Calculated properties

crystal	system	theory	remark	result
(111)-oriented germanium in which every top surface atom carries one H atom	etch step (*Ge)GeH2F + H2O(g) → *GeH + GeH2F(OH)(g) (H2O breaking the last Ge-Ge back bond), 1.25 nm² surface cell	transition-state theory on HSE06-D3(BJ)//r2SCAN+rVV10	r2SCAN+rVV10 missed its lab check on barriers	log10 reaction rate (s⁻¹ per free site, from gas, 1 Torr, 25 °C) -20.0; log10 reaction rate (s⁻¹ per free site, from gas, 1 Torr, 250 °C) -10.5; log10 reaction rate (s⁻¹ per free site, from gas, 1 Torr, 600 °C) -5.3; log10(k/s⁻¹) for barrier crossing from the adsorbed state at 25 °C -13.6; log10(k/s⁻¹) for barrier crossing from the adsorbed state at 250 °C -2.5
amorphous GaF3	ligand transfer F* + SiHCl(CH3)2 → Cl* + SiHF(CH3)2, which hands Cl to a top Ga atom (originally bonded to 5 F), 1.39 nm² cell	transition-state theory on ωB97M-V//r2SCAN+rVV10	r2SCAN+rVV10 missed its lab check on barriers; one site of one small amorphous model	log10 of the rate per empty site in s⁻¹ for gas-phase reactant at 1 Torr crossing the barrier at 150 °C 3.6; log10 of the rate per empty site in s⁻¹ for gas-phase reactant at 1 Torr crossing the barrier at 250 °C 2.9; log10 of the rate per empty site in s⁻¹ for gas-phase reactant at 1 Torr crossing the barrier at 350 °C 2.5; log10(k/s⁻¹) from the adsorbed state at 150 °C 9.3; log10(k/s⁻¹) from the adsorbed state at 250 °C 9.9; log10(k/s⁻¹) from the adsorbed state at 350 °C 10.3
(110)-oriented silicon in which every top surface atom carries one F atom	etch step F2(g) → F (on the site's neighbour Si) + F (on the site's own Si), with the surface's Si-Si parted (the first reaction of F2 near the Si-Si back bond of (*Si)(*SiF)2SiF), 1.25 nm² surface cell	transition-state theory on RPBE//r2SCAN+rVV10	r2SCAN+rVV10 missed its lab check on barriers; another bond may react more easily	log10 reaction rate (s⁻¹ per free site, from gas, 1 Torr, 25 °C) -2.2; log10 reaction rate (s⁻¹ per free site, from gas, 1 Torr, 250 °C) 0.3; log10 reaction rate (s⁻¹ per free site, from gas, 1 Torr, 600 °C) 1.8
HfF4(100) slab	ligand transfer F* + CCl4 → Cl* + CFCl3, which hands Cl to a top Hf atom (originally bonded to 6 F), 1.52 nm² surface cell	transition-state theory on HSE06-D3(BJ)//r2SCAN+rVV10	r2SCAN+rVV10 missed its lab check on barriers	log10 of the rate per empty site in s⁻¹ for gas-phase reactant at 1 Torr crossing the barrier at 150 °C -0.5; log10 of the rate per empty site in s⁻¹ for gas-phase reactant at 1 Torr crossing the barrier at 250 °C -0.1; log10 of the rate per empty site in s⁻¹ for gas-phase reactant at 1 Torr crossing the barrier at 350 °C 0.2; log10(k/s⁻¹) from the adsorbed state at 150 °C 7.0; log10(k/s⁻¹) from the adsorbed state at 250 °C 8.1; log10(k/s⁻¹) from the adsorbed state at 350 °C 8.8
SiC (4H polytype, (000-1) surface, each top C singly H-terminated)	etch step (*Si)3CH + HCl(g) → (*Si)3CCl + H2(g) (HCl replacing H), 0.98 nm² surface cell	transition-state theory on r2SCAN+rVV10	this method missed its lab check on barriers; on the hexagonally stacked one of this polytype's two terraces	log10 reaction rate (s⁻¹ per free site, from gas, 1 Torr, 25 °C) -50.2; log10 reaction rate (s⁻¹ per free site, from gas, 1 Torr, 250 °C) -26.8; log10 reaction rate (s⁻¹ per free site, from gas, 1 Torr, 600 °C) -14.1; log10(k/s⁻¹) for barrier crossing from the adsorbed state at 25 °C -44.1; log10(k/s⁻¹) for barrier crossing from the adsorbed state at 250 °C -19.7
bixbyite In2O3(111) with a bridging hydroxyl coverage of 3.4 OH/nm²	reaction O-H* + SnI4 → O-SnI3* + HI (first ligand exchange), 1.78 nm² surface cell	transition-state theory on RPBE//r2SCAN+rVV10	r2SCAN+rVV10 missed its lab check on barriers; a lower path may exist; the saddle may be that of another motion	base-10 logarithm of the per-site rate (s⁻¹, per free site) of barrier crossing from the gas at 1 Torr and 200 °C -15.8; base-10 logarithm of the per-site rate (s⁻¹, per free site) of barrier crossing from the gas at 1 Torr and 300 °C -12.9; base-10 logarithm of the per-site rate (s⁻¹, per free site) of barrier crossing from the gas at 1 Torr and 400 °C -10.8
silanol-terminated SiO2(101) in the α-cristobalite structure, αOH = 4.9 OH/nm² (single silanols only)	reaction O-Hf(C5H5)(NMe2)2* + MeOH → O-Hf(C5H5)(NMe2)(OMe)* + HNMe2 (co-reactant's ligand exchange; following O-H* + HfCp(NMe2)3 → O-Hf(C5H5)(NMe2)2* + HNMe2; the grafted Hf is bonded to one O of the surface), 1.63 nm² surface cell	transition-state theory on r2SCAN+rVV10	this method missed its lab check on barriers; a higher saddle may lie on the way; a lower path may exist	base-10 logarithm of the per-site rate (s⁻¹, per free site) of barrier crossing from the gas at 1 Torr and 200 °C 4.3; base-10 logarithm of the per-site rate (s⁻¹, per free site) of barrier crossing from the gas at 1 Torr and 300 °C 3.8; base-10 logarithm of the per-site rate (s⁻¹, per free site) of barrier crossing from the gas at 1 Torr and 400 °C 3.4; log10(k/s⁻¹) from the adsorbed state at 100 °C 6.6; log10(k/s⁻¹) from the adsorbed state at 200 °C 8.0; log10(k/s⁻¹) from the adsorbed state at 300 °C 8.8
a-Al2O3 with an areal fluorine density of 7.2×10¹⁴ cm⁻²	ligand transfer F* + GeCl4 → Cl* + GeFCl3, which hands Cl to a top Al atom (originally bonded to 2 O and 2 F), 1.11 nm² surface cell	transition-state theory on r2SCAN+rVV10	this method missed its lab check on barriers; a lower path may exist; one patch of a glass that a learned potential made; the surface is metastable, as it has a lower form	log10 of the rate per empty site in s⁻¹ for gas-phase reactant at 1 Torr crossing the barrier at 150 °C -2.9; log10 of the rate per empty site in s⁻¹ for gas-phase reactant at 1 Torr crossing the barrier at 250 °C -2.2; log10 of the rate per empty site in s⁻¹ for gas-phase reactant at 1 Torr crossing the barrier at 350 °C -1.7; log10(k/s⁻¹) from the adsorbed state at 150 °C 1.9; log10(k/s⁻¹) from the adsorbed state at 250 °C 3.7; log10(k/s⁻¹) from the adsorbed state at 350 °C 5.0
diamond(100)-(2×1), with one H on each dimer atom	etch step (*C)2CH2 + H(g) → (*C)CH3 + *C• (H• breaking the C-C back bond; once the site has reacted with 1 H2), 1.01 nm² cell	transition-state theory on ωB97M-V//r2SCAN+rVV10 with a CCSD(T) cluster correction	this method missed its lab check on barriers; semilocal DFT tends to lower or remove radicals' barriers	log10 of the rate per empty site in s⁻¹ for gas-phase reactant at 1 Torr crossing the barrier at 25 °C -23.5; log10 of the rate per empty site in s⁻¹ for gas-phase reactant at 1 Torr crossing the barrier at 250 °C -11.3; log10 of the rate per empty site in s⁻¹ for gas-phase reactant at 1 Torr crossing the barrier at 600 °C -4.8
unpassivated clean InN(10-10) surface	reaction SiH4(g) → SiH3* + H* (dissociative adsorption; SiH3 goes to the In atom and H to the N atom) at two top atoms that face each other across a trough (bare In and bare N), 1.61 nm² surface cell	transition-state theory on RPBE//r2SCAN+rVV10	r2SCAN+rVV10 missed its lab check on barriers; a lower path may exist	base-10 logarithm of the per-site rate (s⁻¹, per free site) of barrier crossing from the gas at 1 Torr and 400 °C -1.0; base-10 logarithm of the per-site rate (s⁻¹, per free site) of barrier crossing from the gas at 1 Torr and 550 °C -0.2; base-10 logarithm of the per-site rate (s⁻¹, per free site) of barrier crossing from the gas at 1 Torr and 700 °C 0.4
β-Si3N4(0001) with 6.0 NH2 and 6.0 NH per nm²	reaction N-WF3(NH2)2* + NH3 → N-WF2(NH2)3* + HF (co-reactant's ligand exchange; following N-H* + WF6 → N-WF5* + HF and then N-WF5* + NH3 → N-WF4(NH2)* + HF and then N-WF4(NH2)* + NH3 → N-WF3(NH2)2* + HF; the grafted W is bonded to one N of the surface; one surface proton has also moved), 1.50 nm² cell	transition-state theory on HSE06-D3(BJ)//r2SCAN+rVV10	r2SCAN+rVV10 missed its lab check on barriers; a higher saddle may lie on the way; the products lie above the transition state; this method's largest rise lies between other states	log10 reaction rate (s⁻¹ per free site, from the gas, 1 Torr, 100 °C) -2.3; log10 reaction rate (s⁻¹ per free site, from the gas, 1 Torr, 200 °C) -1.2; log10 reaction rate (s⁻¹ per free site, from the gas, 1 Torr, 300 °C) -0.4; log10 reaction rate (s⁻¹ per free site, from the gas, 1 Torr, 400 °C) 0.1
H-capped (2×2) In0.5Ga0.5P(001)	reaction Zn(C2H5)2(g) + H* → ZnC2H5* + C2H6(g) (exchange with a surface group; the molecule's C atom bonds to the surface group's H atom, and the rest of the molecule stays on the surface) at a surface P atom, 1 H/dimer, cell area 1.28 nm²	transition-state theory on RPBE//r2SCAN+rVV10	not checked against measurements; one random arrangement of the alloy	log10 reaction rate (s⁻¹ per free site, from the gas, 1 Torr, 400 °C) -6.6; log10 reaction rate (s⁻¹ per free site, from the gas, 1 Torr, 550 °C) -5.1; log10 reaction rate (s⁻¹ per free site, from the gas, 1 Torr, 700 °C) -4.0
H-precovered Ge0.875Sn0.125(001)-(2×1), reaction site excepted, under −1.9% epitaxial strain to match Ge	reaction SiH2Cl2(g) → SiH2Cl* + Cl* (dissociative adsorption) at the two atoms of one dimer (bare Ge and bare Ge), 2.56 nm² surface cell	transition-state theory on HSE06-D3(BJ)//r2SCAN+rVV10	r2SCAN+rVV10 missed its lab check on barriers; one random arrangement of the alloy	base-10 logarithm of the per-site rate (s⁻¹, per free site) of barrier crossing from the gas at 1 Torr and 300 °C 1.3; base-10 logarithm of the per-site rate (s⁻¹, per free site) of barrier crossing from the gas at 1 Torr and 400 °C 1.3; base-10 logarithm of the per-site rate (s⁻¹, per free site) of barrier crossing from the gas at 1 Torr and 500 °C 1.3; log10(k/s⁻¹) from the adsorbed state at 300 °C 7.2; log10(k/s⁻¹) from the adsorbed state at 400 °C 7.9; log10(k/s⁻¹) from the adsorbed state at 500 °C 8.3
F/Si0.5Ge0.5(100)-(2×1) at a coverage of one F on each dimer atom	etch step (*Si)GeF3 + HF(g) → *SiH + GeF4(g) (HF breaking the last Ge-Si back bond; once the site has reacted with 2 F2), at the Ge that starts bonded to F at 1.70, F at 1.76, F at 1.76, F at 2.27 and Si at 2.37 Å, whose 2.37 Å bond breaks, 1.22 nm² cell	transition-state theory on rev-vdW-DF2//r2SCAN+rVV10	r2SCAN+rVV10 missed its lab check on barriers; one random arrangement of the alloy	log10 reaction rate (s⁻¹ per free site, from gas, 1 Torr, 25 °C) -23.4; log10 reaction rate (s⁻¹ per free site, from gas, 1 Torr, 250 °C) -12.3; log10 reaction rate (s⁻¹ per free site, from gas, 1 Torr, 600 °C) -6.3; log10(k/s⁻¹) for barrier crossing from the adsorbed state at 25 °C -17.6; log10(k/s⁻¹) for barrier crossing from the adsorbed state at 250 °C -4.8
(110)-oriented GaP with a clean surface	etch step *GaCl2 + HCl(g) → *GaCl2-Cl + H (on 1 P), where Cl is shared with Ga (HCl splitting its H-Cl bond; once the site has reacted with 2 HCl), 1.25 nm² surface cell	transition-state theory on HSE06-D3(BJ)//r2SCAN+rVV10	not checked against measurements	log10 of the rate per empty site in s⁻¹ for gas-phase reactant at 1 Torr crossing the barrier at 600 °C 4.4; log10 of the unimolecular rate constant in s⁻¹ at 25 °C, intermediate to transition state -10.1; log10 of the unimolecular rate constant in s⁻¹ at 250 °C, intermediate to transition state -0.3; log10 of the unimolecular rate constant in s⁻¹ at 600 °C, intermediate to transition state 5.0
clean bixbyite Y2O3(111) surface	etch step *Y + *OH + HF(g) → *Y-F + H2O(g) (HF turning OH into H2O; once the site has reacted with 1 HF), 1.94 nm² surface cell	transition-state theory on r2SCAN+rVV10	not checked against measurements; a higher saddle may lie on the way; the barrier may be largely the molecule's release from another site	log10 reaction rate (s⁻¹ per free site, from gas, 1 Torr, 600 °C) 3.7; log10(k/s⁻¹) for barrier crossing from the adsorbed state at 25 °C -4.4; log10(k/s⁻¹) for barrier crossing from the adsorbed state at 250 °C 3.2; log10(k/s⁻¹) for barrier crossing from the adsorbed state at 600 °C 7.2